Computed values

When orthorhombic HfSb₂ (hafnium diantimonide) [Pnnm, no. 58] is calculated with DFT (r2SCAN), the unscreened plasma energy of free electrons is 1.61 eV, the least unscreened plasma energy over polarisations is 1.22 eV, the lowest plasmon is 17.20 eV, the sunlight absorbed by an opaque piece is 45 %, the daylight through a 10 nm film is 19 % and the width of hyperbolic range is 0.00 eV.

When orthorhombic Nb-Rh-Ir compound Nb₃Rh₂Ir₃ [Pmmm, no. 47] is calculated with DFT (r2SCAN), the states at the Fermi level per eV per atom of its element (Nb 4d) is 0.99, the states at the Fermi level per eV per atom of its element (Rh 4d) is 0.47 and the states at the Fermi level per eV per atom of its element (Ir 5d) is 0.57.

When monoclinic V₂MoTe₅Se [Cm, no. 8] is calculated with r2SCAN+rVV10, the electrons per atom (filled shells, Te 5p) is 4.2, the band centre from the valence band top (filled shells, Te 5p) is -2.85 eV, the electrons per atom (filled shells, Se 4p) is 4.4 and the band centre from the valence band top (filled shells, Se 4p) is -3.30 eV.

We ran r2SCAN+U on cubic Rb₂LiUCl₆ (rubidium lithium uranium chloride) [Fm3̄m, no. 225] and found that its electron density of states mass is 3.7 m_e, its effective density of conduction states at 300 K is 1.8e+20 per cm³, its distance to the next conduction band of its spin is 0.00 eV, its distance to the conduction bottom of the other spin is 0.05 eV, its hole density of states mass is 20 m_e and its effective density of valence states at 300 K is 2.2e+21 per cm³.

We ran DFT (r2SCAN) on hexagonal Mg₄PdPtSi₂ (magnesium palladium platinum silicide) [P6̄m2, no. 187] and found that its formation energy is -0.55 eV/atom.

We ran DFT (r2SCAN) on NaEuGa4 [P-6m2] and found that its electrons per atom (filled shells, Eu 5d) is 1.9, its band centre from the Fermi level (filled shells, Eu 5d) is -2.81 eV, its electrons per atom (filled shells, Eu 4f) is 6.8, its band centre from the Fermi level (filled shells, Eu 4f) is -0.36 eV, its electrons per atom (filled shells, Ga 4s) is 1.1 and its band centre from the Fermi level (filled shells, Ga 4s) is -6.28 eV.

When Li2CoSiO4 [Pmn21] is calculated with hybrid DFT (HSE06), the theoretical band gap is 4.98 eV.

We ran DFT (r2SCAN) on orthorhombic Ca₃IrN₃ (calcium iridium nitride) [Cmcm, no. 63] and found that its shear modulus is 56.8 GPa, its Young's modulus is 143 GPa, its Poisson ratio is 0.26, its density is 5.41 g/cm³, its hydrostatic bulk modulus is 97.3 GPa and its universal anisotropy index is 0.35.

When YRhGe [Cmcm] is calculated with DFT (r2SCAN), the plasma frequency is 3.41 eV, the rms Fermi velocity is 4.82 ×10⁵ m/s, the resistivity times mean free path is 22.4 ×10⁻¹⁶ Ω m², the lowest plasma frequency is 2.50 eV, the highest plasma frequency is 3.94 eV and the resistivity times mean free path along best axis is 17.9 ×10⁻¹⁶ Ω m².

When monoclinic Y₆SnSi₂Te₃ [C2/m, no. 12] is calculated with r2SCAN+rVV10, the bulk modulus is 63 GPa.

When tetragonal La-Ga-Bi compound La₅Ga₂Bi [I4/mcm, no. 140] is calculated with DFT (r2SCAN), the theoretical band gap is 0.00 eV.

When orthorhombic La-Zn compound LaZn₂ [Imma, no. 74] is calculated with DFT (r2SCAN), the interband ε2 (0.5 eV) is 53, the interband ε2 (0.75 eV) is 49, the interband ε2 (1 eV) is 37, the interband ε2 (1.25 eV) is 28, the interband ε2 (1.5 eV) is 29 and the interband ε2 (2 eV) is 23.

We ran r2SCAN+rVV10 on Cs2ZrI4Br2 [C2/m] and found that its energy above hull is 24 meV/atom, its cohesive energy is 3.41 eV/atom, its density is 4.68 g/cm³ and its formation energy with spin-orbit coupling is -1.588 eV/atom.

When monoclinic BiAl(PO₄)₂ [C2/m, no. 12] is calculated with DFT (r2SCAN), the energy above hull is 24 meV/atom, the cohesive energy is 5.40 eV/atom, the density is 5.04 g/cm³ and the formation energy with spin-orbit coupling is -2.402 eV/atom.

We ran r2SCAN+rVV10 shifted to the HSE06 gap on monoclinic Tl₂NdTbS₄ (thallium neodymium terbium sulfide) [P2/m, no. 10] and found that its refractive index at 589 nm (along b) is 2.75, its refractive index at 589 nm (along a) is 2.75 and its refractive index at 589 nm (perpendicular to the ab plane) is 2.81.

We ran DFT (r2SCAN) on Fe6GaSi [P4/mmm] and found that its elastic constant (C11) is 214 GPa, its elastic constant (C12) is 151 GPa, its elastic constant (C13) is 151 GPa, its elastic constant (C33) is 218 GPa, its elastic constant (C44) is 124 GPa and its elastic constant (C66) is 126 GPa.